First-principles data

Q: What does r2SCAN+D3(BJ) give for a nanosheet of monoclinic Sn2S3Se (space group Cm) (number of layers: 1) (remark: doubtful)?
A: The EA is 5.3 eV.

Task: estimate the HSEsol result for orthorhombic Ti3Nb3Al10 (space group Cmmm).
Answer: near-Fermi-level density of states (DOS, window half-width ≈ 0.4 eV) 0.348 states/eV per atom

Task: estimate the SCAN+rVV10 result for Li8Rh4Al3Ga (space group P-43m) (remark: doubtful).
Answer: optical constant k at λ = 589 nm 3.897

Q: What does PBEsol give for neutral antisite Mn on the vanadium sublattice (site 1 of 2) in monoclinic Mn2V3O8 (space group C2/m) (supercell of 26 atoms) (remark: doubtful: the average over energy may be far from the value at the Fermi level itself, and can even change the other way)?
A: The near-Fermi-level density of states (DOS, window half-width ≈ 0.4 eV) is 0.465 states/eV per atom.

Task: estimate the HISS result for the (1 0 0) face of tetragonal Sr2MnTeO6 (space group I4/m) (8.4-Å-thick slab) (remark: not the ground state).
Answer: magnetization M 0.4 μB per atom

Q: What does r²SCAN give for Sc10Bi3Sb5Te2 (space group Amm2)?
A: The formation energy from the elements is -1.1 eV per atom.

Task: estimate the r²SCAN result for the (11-20) face of rhombohedral BaNi3 (space group R-3m) (12.2-Å-thick slab).
Answer: mean nearest-neighbour (NN) spacing 2.464 Å, slab thickness d between the centres of the outermost atoms 11.16 Å and shortest interatomic distance 2.310 Å

Q: What does HSE06 give for neutral antisite Si on the C sublattice in monoclinic Ge5Si2C (space group Cm) (vs. pure elements, 32 atoms/cell) (remark: doubtful: it includes the strain energy of another functional's geometry)?
A: The defect formation enthalpy ΔHf is -2.1 eV.

Task: estimate the PBEsol result for a neutral interstitial F atom in rhombohedral Cd4SSe2Te (space group R3m) (supercell of 48 atoms).
Answer: calculated HOMO-LUMO energy gap ΔEHL 0.000 eV

Q: What does r²SCAN give for the (11-20) surface of HgZn2S2Se (space group P3m1) (7.9 Å film)?
A: The ionisation energy is 6.1 eV.

Task: estimate the r2SCAN+D3(BJ) result for a neutral S vacancy (site 3 of 4) in Hf3VS8 (space group P2/m) (24-atom cell, from the pure elements) (remark: doubtful).
Answer: defect formation enthalpy ΔHf 4.1 eV

Q: What does HSE06 give for Ga substituting for Ge (next to 4 Cu and 4 V) in ZrVCu2Ge4 (space group P4mm) (1 in 16)?
A: The near-Fermi-level density of states (DOS, window half-width ≈ 0.4 eV) is 0.238 states/eV per atom.

Task: estimate the HISS result for the (1 0 0) face of tetragonal Nb8Co (space group I4/mmm) (14.4-Å-thick slab).
Answer: near-Fermi-level density of states (DOS, window half-width ≈ 0.2 eV) 0.713 states/eV per atom, spin polarisation in the vicinity of the Fermi level 4.11 % and maximum site-projected spin moment 1.896 Bohr magnetons

Task: estimate the PET-OMat-S (machine-learned potential) result for the (0001) face of rhombohedral DyOF (12.6-Å-thick slab).
Answer: specific surface energy 1.0 J m-2

Q: What does HSE06 give for neutral antisite W on the Te sublattice (site 1 of 4) in monoclinic WMo3S4Te4 (space group Cm) (supercell of 24 atoms)?
A: The calculated HOMO-LUMO energy gap ΔEHL is 0.126 eV.

Task: estimate the r²SCAN result for the (1 0 0) face of tetragonal Cs2IrClBr5 (space group I4mm) (11.0-Å-thick slab).
Answer: electron work function 6.1 eV